Simulation summary

compound, space group, system, theory, surface energy [J/m2]
Fe2SrO3, "Cmmm, no. 65", "(100)-oriented surface, slab thickness = 7.7 Å", MACE-MPA-0 (machine-learned potential), 0.85